DFT results

formula & space group & case & theory & electron affinity (EA) [eV] \\
\hline
Rb2AgAuH6 & I4/mmm, No. 139 & (100) face, d_slab = 5.8 Å & MS-PBEl & 1.49 \\